Simulation summary

Q: What does SevenNet-l3i5 (machine-learned potential) give for NiAs-type SnCu [P6_3/mmc] (+2.4% biaxial strain in the (0001) plane)?
A: The energy relative to the unstrained structure is 7.603 meV atom⁻¹ and the mean in-plane stress σ_∥ (positive = tensile) is 2.584 GPa.

Task: estimate the PBE result for alpha-GeTe (+1% biaxial strain in the (0001) plane).
Answer: energy relative to the unstrained structure 1.361 meV atom⁻¹ and mean in-plane stress σ_∥ (positive = tensile) 0.864 GPa